DFT results

crystal, space group, case, method, remark, result
"hydroxylated monoclinic HfO2(-111), with 2.3 terminal OH and 2.3 bridging OH per nm²", -, "Mo atom (in Cl4Mo; bonded to 4 Cl, and to 2 O of the surface) of the adsorbed product of the step O-H* + MoCl5 → O-MoCl4* + HCl, coverage 0.76 per nm²", r2SCAN on r2SCAN+rVV10 geometries, the product may have lower forms, "Bader charge of Mo (ground state) 2.25 e; Bader charge of Mo (with the core hole, counting its charge) 1.98 e; local spin moment of Mo (ground state) 0.84 μB; local spin moment of Mo (with the core hole) 0.73 μB; adsorbate's gain of Bader electrons with the core hole (which overstates the charge transfer) 0.59"
ZrN, Fm-3m, Mo migration by the interstitial mechanism, r2SCAN, -, Bader charge of Mo (at the transition state) 0.15 e; magnetic moment of Mo (at the transition state) 0.0 μB; relaxation volume (at the transition state) 26.1 Å³; shortest Mo-N distance (at the transition state) 2.06 Å; shortest Mo-Zr distance (at the transition state) 2.26 Å
clean GaAs(110) surface, -, "Mo atom (bonded to 2 O and 2 Cl, and to As of the surface) of intact adsorbed MoO2Cl2, coverage 0.74 per nm²", r2SCAN on r2SCAN+rVV10 geometries, -, Bader charge of Mo (ground state) 2.31 e
gaseous dichlorodioxomolybdenum (MoO2Cl2), -, "Mo atom (bonded to 2 O and 2 Cl), isolated molecule", r2SCAN on r2SCAN+rVV10 geometries, -, "Bader charge of Mo (ground state) 2.43 e; Bader charge of Mo (with the core hole, counting its charge) 2.15 e"